Calculated properties

compound & system & method & remark & cross section at the 1st of 4 maxima in the O K-edge NEXAFS spectrum [Mb] & X-ray absorption cross-section σ at the 2nd of 4 O K-edge peaks [Mb] & maximum cross-section of the 3rd of 4 peaks in the O K-edge absorption spectrum [Mb] & O K-edge absorption cross section at the 4th of 4 peaks [Mb] \\
\hline
amorphous multicomponent oxide with In, Ga and Zn cations in a mole ratio of 4:2:3 & O atom (neighbours In at 2.07 Å (which has 5 O), In at 2.12 Å (6 O), In at 2.14 Å (6 O)), defect-free, quenched sample 3, 1 eV broadening, energy scale calibrated to ZnO's measured peak & LAK with a full core hole on r2SCAN geometries & not checked against measurements; a learned potential made the glass & 1.00 & 0.57 & 0.53 & 0.42 \\